| Crystal | Symmetry | Case | Theory | Remark | Result |
|---|---|---|---|---|---|
| Ag3Al5 | P4/mmm | - | PET-OMat-S (machine-learned potential) | - | elastic stiffness coefficient c44 26.01 GPa; Voigt-Reuss-Hill Poisson ratio ν_VRH 0.370; aggregate compressional wave velocity VP 4.462 km s⁻¹; aggregate shear-wave velocity VS 2.029 km s⁻¹; elastic Debye temperature θD 265.7 K |
| Mg2HfO4 (010) | C2/m | 8.2 Å film | HSE06 | - | computed band gap Eg 3.19 eV |
| AgCu2Al2 (100) | P4/mbm | 3.6 Å film | HSE06 | - | computed band gap Eg 0.00 eV |
| BaCaZnAs2 | Cmc21 | - | PBEsol | - | computed minimum direct band gap 0.583 eV |
| Au4Ag3In2 | - | (001) slab, about 8 Å thick (on the ordered crystal's own axes) | SG4 | - | work function φ 4.27 eV |
| Mg3Sc2Ru | P4/mmm | - | r²SCAN | - | lattice parameter a 9.734 Å; unit-cell parameter c 11.91 Å |
| Fe3Ni4Ga | I4/mmm | - | PBEsol | - | density of electronic states g(E) within roughly 0.4 eV on either side of the Fermi level 0.837 states/eV per atom; spin polarisation in the vicinity of the Fermi level -43.33 %; largest atomic spin magnetic moment 2.523 μ_B |
| Sc3ZnAl3Ge2 | P31m | Si substituting for Ge, 1 in 6 | HSE06 | - | density of electronic states g(E) within roughly 0.4 eV on either side of the Fermi level 0.352 states/eV per atom |
| Sr3ScTi2O9 | P-3m1 | Zr substituting for Sr (site 2 of 2), 1 in 6 | PBEsol | - | density of electronic states g(E) within roughly 0.4 eV on either side of the Fermi level 0.000 states/eV per atom |
| Cd3Zn2Te5 | Cm | (010) surface, 4.5 Å film | PBEsol | - | E_vac − E_CBM 3.25 eV |
| CaAu4Al8Si | P4mm | Ag substituting for Au (site 4 of 4), 1 in 8 | HSE06 | - | substitutional energy 1.14 eV |
| post-perovskite MgGeO3 | - | point defect Mn_Mg, 1 in 6 | PBEsol | - | total magnetization of the cell 5 μ_B; largest atomic spin magnetic moment 4.420 μ_B |
| Cs2AgCl7 | I4/mmm | - | r²SCAN | - | electron effective mass m* 0.56 m_0 |
| TiCr3CuTe8 | R3m | - | SevenNet-l3i5 (machine-learned potential) | - | atomic volume 26.3 Å3/atom |
| TiNbMo5 (100) | Fmm2 | 7.9 Å film | HISS | - | computed band gap Eg 0.00 eV |
| HfZrNi4 | F-43m | neutral Hf-on-Zr antisite, 24-atom cell, from the pure elements | r²SCAN | - | defect formation energy -0.21 eV |
| HfZrTiS6 | Cm | - | HLE16 | doubtful | mean clamped-ion dielectric constant 9.409; orientationally averaged refractive index in the long-wavelength limit 3.067 |
| FePt4Ni3 | I4/mmm | - | r²SCAN | - | formation enthalpy -0.22 eV/atom |
| Sc2RhGa8 | Cmmm | point defect Y_Sc, 1 in 6 | HISS | - | density of electronic states g(E) within roughly 0.4 eV on either side of the Fermi level 0.256 states/eV per atom |
| MnPt4Ni5 (101) | P4/m | 9.2 Å film | vdW-DF-cx | - | work function φ 4.60 eV |
| Ba2RuAlO6 | R-3m | neutral point defect V_Ba (site 1 of 2), 40-atom cell | r²SCAN | not the ground state | largest atomic spin magnetic moment 1.599 μ_B |
| Ti2In5 | - | (100) slab, about 10 Å thick, with Cd for the outermost In | optB86b-vdW | - | net magnetic moment μ 0.20 μ_B/atom |
| Bi2SSe2 (010) | Pnma | 4.1 Å film | HSE12 | - | computed minimum direct band gap 2.579 eV |
| Al4Hf2ZrC6 | R3m | B substituting for C (site 2 of 6), 1 in 24 | r2SCAN+SOC | doubtful: it includes the strain energy of another functional's geometry | substitutional energy 2.35 eV |